DFT results

Sr₂(NO₃)(OH)₃ (space group P6̄2m, #189) was studied in HSE06, where its ε_inf equals 2.63, its refractive index n equals 1.62, its optical birefringence equals 0.079, its below-gap reflectance equals 0.056 and its α_e equals 11.3 Å³ per formula unit.

Within r²SCAN, Ca₂VO₄Cl (space group Pbcm, #57) is found to have an ε_inf of 3.34, a lattice contribution to the static dielectric constant of 6.47, a refractive index n of 1.83, an optical birefringence of 0.028, a below-gap reflectance of 0.086 and an α_e of 12.9 Å³ per formula unit.

Within HSE06, Ca₂MgBiSb (space group Cmc2₁, #36) is found to have an ε_inf of 10.2, a refractive index n of 3.20, an optical birefringence of 0.051, a below-gap reflectance of 0.274 and an α_e of 27.1 Å³ per formula unit.

NiSnOS (space group P1̄, #2) was studied in HSE06, where its ε_inf equals 8.91, its refractive index n equals 2.99, its optical birefringence equals 0.330, its below-gap reflectance equals 0.248 and its α_e equals 11.6 Å³ per formula unit.